First-principles data

formula & symmetry & theory & near-Fermi-level density of states (DOS, window half-width ≈ 0.4 eV) [states/eV per atom] & G_VRH [GPa] & Hill-averaged Young's modulus [GPa] & elastic stiffness c11 [GPa] & elastic stiffness c12 [GPa] & elastic stiffness c13 [GPa] \\
\hline
rhombohedral Co₆V₇ & R3̄m & GGA-PBEsol & 1.189 & 128.6 & 328.8 & 454.0 & 133.4 & 160.9 \\